formula & symmetry & system & functional & remark & atomic spin population (Voronoi partitioning) [electrons] \\
\hline
o-HfO2 & Pca21, No. 29 & H_i–Si_Hf, charge 0, spin 1/2, about C1 symmetry, nucleus: Si with 3 O at 1.64 to 1.66 Å and 1 H at 1.88 Å, part of the defect and with the most spin & DD-PBE0 on HSE06 geometries & this charge is never the stable one; the electron may be partly the host's own & 0.390 \\
4H-SiC & P63mc & Be on C's site, 4H polytype, charge +3, spin 1/2, on the quasi-cubic site of C, about C1 symmetry, nucleus: Si with 3 C at 1.84 to 1.93 Å and 1 Be at 2.37 Å, 3.15 Å from the atom with the most spin & r2SCAN on HSE06 geometries & - & 0.095 \\